gaseous Ru(Si(OH)3)(C2H5)(CO)2 / ωB97X-V / dipole moment μ 2.75 D
gaseous Cu(OH)(iPr-amd), name: (N,N'-diisopropylacetamidinato)(hydroxo)copper / G0W0@ωB97X-D3(BJ)//ωB97X-D3(BJ) (remark: not checked against measurements) / EB of occupied level 13 (numbered from the HOMO, degenerate levels grouped) 11.9 eV / EB of occupied level 14 (numbered from the HOMO, degenerate levels grouped) 12.0 eV / EB of occupied level 15 (numbered from the HOMO, degenerate levels grouped) 12.2 eV / EB of occupied level 16 (numbered from the HOMO, degenerate levels grouped) 12.2 eV / EB of occupied level 17 (numbered from the HOMO, degenerate levels grouped) 12.3 eV / EB of occupied level 18 (numbered from the HOMO, degenerate levels grouped) 12.3 eV
clean RuO2(110) surface, ordered monolayer of the phosphonic acid C8H19O3P (R-PO(OH)2 → RPO3H* + H*, R = octyl, H* on a surface anion), coverage 5.1 molecules nm⁻², 2 per surface cell / rev-vdW-DF2 (remark: not checked against measurements; r2SCAN+rVV10's magnetism here may be an artefact; not every molecule is bonded to the surface; protons moved, so the layer isn't quite the equation's product; without spin, though the layer may be magnetic) / ΔE_rxn per molecule (vs uncoated surface + gas, negative if favourable) -3.00 eV / area-normalised energy of reaction between the uncoated substrate and the vapour (negative when exothermic) -15.3 eV/nm²
α-Al2O3 (space group R-3c), Y on Al's site next to Zn on Al's site, charge +1, spin 1, about C1 symmetry, nucleus: O with 3 Al at 1.89 to 1.96 Å, 2.79 Å from the atom with the most spin / r2SCAN on HSE06 geometries (remark: in a test radical the isotropic part was over 25% off the all-electron value) / ¹⁷O hyperfine coupling (Axx + Ayy + Azz)/3 -43.1 MHz / axial component of the ¹⁷O hyperfine tensor, (A∥ − A_iso)/2 -48.7 MHz
polar orthorhombic hafnium dioxide (space group Pca21, orthorhombic), W-on-Hf substitution, charge 0, spin 1, about C1 symmetry, nucleus: W with 7 O at 2.04 to 2.25 Å, part of the defect and with the most spin / DD-PBE0 on HSE06 geometries (remark: transition-metal guests' couplings missed their lab check; much of the isotropic part may be the PAW potential's error; the PAW potential made test molecules' isotropic parts too large; the electron may be partly the host's own; the orbital term is left out, and may be large; the isotropic part lacks core polarization) / ¹⁸³W isotropic hyperfine coupling constant -200 MHz
bare Ir(111), surface Ir atom (bonded to 9 Ir, and to N of the adsorbate; 0.2 Å above the adsorbate-free surface's top heavy atom) beside reacted Co(CO)3(NO) (split into C2CoNO3 (on Ir) and CO (on Ir)), coverage 0.98 per nm² / PBEsol ΔSCF on r2SCAN+rVV10 geometries (remark: its lab check passed, but had no case like this; other products may be lower) / Ir 4f7/2 binding energy (referenced to the Fermi level, calibrated to one measured line) 60.85 eV / ΔEB(Ir 4f7/2) relative to the substrate line 0.04 eV
monoclinic zirconium oxide, Cl-on-O substitution complexed with a Ga-on-Zr substitution, charge +1, spin 1/2, on the O site with 3 Zr at a mean 2.09 Å, about C1 symmetry, nucleus: O with 1 Ga at 2.07 Å and 3 Zr at 2.26 to 2.30 Å, 2.63 Å from the atom with the most spin / DD-PBE0 on HSE06 geometries (remark: this charge is never the stable one) / ¹⁷O hyperfine coupling (Axx + Ayy + Azz)/3 -1.37 MHz / axial component of the ¹⁷O hyperfine tensor, (A∥ − A_iso)/2 -3.83 MHz / oxygen-17 quadrupole coupling constant (QCC) -2.42 MHz / integrated spin magnetization in the atom's Voronoi volume 0.020 electrons
antipolar orthorhombic (Pbca) Hf0.5Zr0.5O2 doped with 3.12 cat.% Ba, charge-compensated by oxygen vacancies on 1.56% of the O sites, epitaxial constraint: polar phase (001), biaxial strain -1%, orientation of lowest energy for this phase, 1 SQS, Zr16Hf15BaO63 / DFT (r2SCAN) (remark: not checked against measurements) / min(apc, bpc, cpc) 5.004 Å / middle pseudocubic lattice parameter 5.137 Å / longest pseudocubic lattice parameter 5.235 Å